Simulation summary

crystal & case & theory & remark & result \\
\hline
the reaction CHC(O)CHCC(C)CC* → CCC(C)CCHC(C)O* + H* on Ru(10-11) & - & optB88-vdW//rev-vdW-DF2 & the same calculation in rev-vdW-DF2 missed its lab check & activation energy from the adsorbed reactant 0.70 eV \\
the reaction CH3NC(CH3)NCH2* → CH3NC(CH3)NCH* + H* on Co/Si-terminated CoSi(100) & - & optB88-vdW//rev-vdW-DF2 & the same calculation in rev-vdW-DF2 missed its lab check & activation energy from the adsorbed reactant 0.96 eV; TS energy vs. gas-phase reactant -2.17 eV \\
the reaction HCOO* → CO2* + H* on Co(0001) & - & optB88-vdW//rev-vdW-DF2 & the same calculation in rev-vdW-DF2 missed its lab check & activation energy from the adsorbed reactant 1.00 eV \\
the reaction CH2CHCH2* → CH2CHCH* + H* on Si-terminated NiSi2(111) & - & r2SCAN+rVV10//rev-vdW-DF2 & the same calculation in rev-vdW-DF2 missed its lab check & activation energy from the adsorbed reactant 1.57 eV \\
surface reaction Ti(CH$_{3}$CH(CH$_{3}$)O)(ads) → Ti(ads) + CH$_{3}$CH(CH$_{3}$)O(ads) on TiN(100), N/Ti-terminated & - & rev-vdW-DF2 & this method missed its lab check & activation energy from the adsorbed reactant 1.44 eV \\
elementary step SiCl$_{2}$(CH$_{3}$)$_{2}$* + * → SiCl$_{2}$CH$_{3}$* + CH$_{3}$* on W(110) & - & rev-vdW-DF2 & this method missed its lab check; a lower path, on which other bonds change too, may exist & activation energy from the adsorbed reactant 0.79 eV; TS energy vs. gas-phase reactant 0.10 eV \\
reaction Cu(cyclo[CCH2CH2CHCHCH2CH2CH])(hfac)* → Cu(hfac)* + cyclo[CCH2CH2CHCHCH2CH2CH]* on Al-terminated θ-CuAl2(001) & hfac: hexafluoroacetylacetonate & optB88-vdW//rev-vdW-DF2 & the same calculation in rev-vdW-DF2 missed its lab check; the surface itself rearranges; the saddle has no imaginary mode on a rigid slab & activation energy from the adsorbed reactant 1.01 eV \\
CHC* → CH* + C* on Si-terminated tetragonal WSi$_{2}$(112) & - & RPBE//rev-vdW-DF2 & a much lower path may exist & activation energy from the adsorbed reactant 2.09 eV \\
the reaction Al(CH3CH(CH2)CH3)(CH2CHCH2)* → Al(CH3CH(CH2)CH3)* + CH2CHCH2* on Al/Rh-terminated RhAl(110) & - & r2SCAN+rVV10//rev-vdW-DF2 & the same calculation in rev-vdW-DF2 missed its lab check & activation energy from the adsorbed reactant 0.13 eV \\
dissociation of adsorbed CH$_{2}$CH into adsorbed C$_{2}$H$_{2}$ and H on Mo/Si-terminated tetragonal MoSi$_{2}$(110) & - & optB88-vdW//rev-vdW-DF2 & the same calculation in rev-vdW-DF2 missed its lab check & activation energy from the adsorbed reactant 0.37 eV \\
the reaction Ti(CH3)Cl* → Ti(CH3)* + Cl* on Si-terminated C54-TiSi2(111) & - & RPBE//rev-vdW-DF2 & - & activation energy from the adsorbed reactant 0.78 eV \\
surface reaction cyclo[C(CH$_{2}$CH$_{3}$)(SiCl)CHCHCHCH]* → cyclo[C(CH$_{2}$CH$_{3}$)(Si)CHCHCHCH]* + Cl* on a δ-Ni$_{2}$Si(100) surface terminated by Ni (axes chosen so that b < a < c) & - & r2SCAN+rVV10//rev-vdW-DF2 & the same calculation in rev-vdW-DF2 missed its lab check & activation energy from the adsorbed reactant 0.41 eV \\
dissociation of adsorbed SiICH$_{3}$ to adsorbed CH$_{3}$ and SiI on Si-terminated TiSi(210) (lattice constants b < c < a) & - & RPBE//rev-vdW-DF2 & - & activation energy from the adsorbed reactant 1.37 eV \\
reaction Co(Me-amd)* → Co(CH3NC(CH3)NCH2)* + H* on Al/Co-terminated CoAl(110) & Me-amd: N,N'-dimethylacetamidinate & r2SCAN+rVV10//rev-vdW-DF2 & the same calculation in rev-vdW-DF2 missed its lab check; the energy of spin polarization is rev-vdW-DF2's; the slab's lower magnetic state isn't used & activation energy from the adsorbed reactant 0.25 eV \\
dissociation of adsorbed SiH$_{3}$N(CH$_{3}$)$_{2}$ into adsorbed N(CH$_{3}$)$_{2}$ and adsorbed SiH$_{3}$ on the Ru/Si-terminated (110) surface of CsCl-type RuSi & - & optB88-vdW//rev-vdW-DF2 & the same calculation in rev-vdW-DF2 missed its lab check; the saddle has no imaginary mode on a rigid slab; it probably has a faster way to split & activation energy from the adsorbed reactant 1.02 eV; TS energy vs. gas-phase reactant -0.92 eV \\
the reaction AlCl3* → AlCl2* + Cl* on Mo(321) & - & RPBE//rev-vdW-DF2 & it probably has a faster way to split & activation energy from the adsorbed reactant 0.16 eV; TS energy vs. gas-phase reactant -2.08 eV \\